MACE-MPA-0 (machine-learned potential) run on Y2AuZn (space group Fm-3m, No. 225), neutral antisite Zn on the Au sublattice, 32-atom cell, from the pure elements finished: defect formation enthalpy ΔH_f = 0.92 eV
DFT-r2SCAN run on Ba2Au4GaGe3 (space group P-4m2, No. 115), neutral Ba vacancy, 30-atom cell, from the pure elements finished: defect formation enthalpy ΔH_f = 3.88 eV
DFT-HSE06 run on PbPdF4 (space group I4/mcm), neutral Pd interstitial, 24-atom cell, from the pure elements finished: defect formation enthalpy ΔH_f = 2.21 eV
DFT-PBEsol run on CrMnFeGa (space group F-43m, No. 216), neutral H interstitial defect, 32-atom cell, from the pure elements finished: defect formation enthalpy ΔH_f = 0.58 eV
DFT (LDA) run on Zr2Cu2P3 (space group P-1), neutral P-on-Cu antisite (4-fold site), 28-atom cell, from the pure elements (remark: doubtful: it includes the strain energy of another functional's geometry) finished: defect formation enthalpy ΔH_f = 1.63 eV
DFT-PBEsol run on RbYIn2I6 (space group R3, No. 146), neutral I vacancy (2-fold site), 30-atom cell, from the pure elements finished: defect formation enthalpy ΔH_f = 2.93 eV
r2SCAN+rVV10 run on CoPtNi3Al3 (space group P4mm, No. 99), neutral Al vacancy (site 1 of 3), 32-atom cell, from the pure elements finished: defect formation enthalpy ΔH_f = 2.53 eV
DFT-r2SCAN run on Y4Au5In (space group P4/mmm, No. 123), neutral antisite Y on the Au sublattice (next to 6 Au and 8 Y), 40-atom cell, from the pure elements finished: defect formation enthalpy ΔH_f = 2.86 eV
r2SCAN+D3(BJ) run on Hf2ZrSn2Se10 (space group P-3m1), neutral Se-on-Sn antisite, 45-atom cell, from the pure elements finished: defect formation enthalpy ΔH_f = 1.95 eV
DFT-HSE06 run on Zn3Al2O6 (space group R3m, No. 160), neutral Zn vacancy (site 1 of 3), 44-atom cell, from the pure elements (remark: doubtful: it includes the strain energy of another functional's geometry) finished: defect formation enthalpy ΔH_f = 6.56 eV
DFT-PBEsol run on MgHf12In3 (space group P4/mmm), neutral In-on-Hf antisite (site 2 of 5), 32-atom cell, from the pure elements finished: defect formation enthalpy ΔH_f = 0.04 eV
AM05 run on Hf9In2Al (space group P4/mmm, No. 123), neutral In vacancy, 24-atom cell, from the pure elements (remark: doubtful: it includes the strain energy of another functional's geometry) finished: defect formation enthalpy ΔH_f = 3.80 eV
MACE-MPA-0 (machine-learned potential) run on Hf2Se3Te (space group Pm, No. 6), neutral antisite Se on the Te sublattice, 24-atom cell, from the pure elements (remark: doubtful: it includes the strain energy of another functional's geometry) finished: defect formation enthalpy ΔH_f = -0.82 eV
r2SCAN+D3(BJ) run on Zr2Pt3S5Se5 (space group P3m1, No. 156), neutral Se self-interstitial, 45-atom cell, from the pure elements finished: defect formation enthalpy ΔH_f = 1.76 eV
PET-OMAD-S (machine-learned potential) run on Mg3Rh3Ge (space group R-3m, No. 166), neutral Mg vacancy, 28-atom cell, from the pure elements finished: defect formation enthalpy ΔH_f = 2.42 eV
DFT-HSE06 run on Sc6As3PS2 (space group C2/m, No. 12), neutral antisite P on the As sublattice (site 1 of 2), 36-atom cell, from the pure elements (remark: doubtful: it includes the strain energy of another functional's geometry) finished: defect formation enthalpy ΔH_f = -0.26 eV